First-principles data

wurtzite GaN, (N_i + Sn_Ga) complex, charge state 0, C1 symmetry, close to Cs / r²SCAN / nitrogen–nitrogen bond distance in the defect centre 1.570 Å / total spin magnetic moment 0 μ_B
bare monoclinic HfO2(001), N atom (bonded to N and O) of intact adsorbed N2O, coverage 0.95 per nm² / r2SCAN+rVV10 (remark: the surface is metastable, as it has a lower form) / N–N bond length 1.23 Å / internuclear distance of the nitrogen-oxygen bond 1.38 Å / vertical distance above the highest heavy atom of the adsorbate-free surface 1.2 Å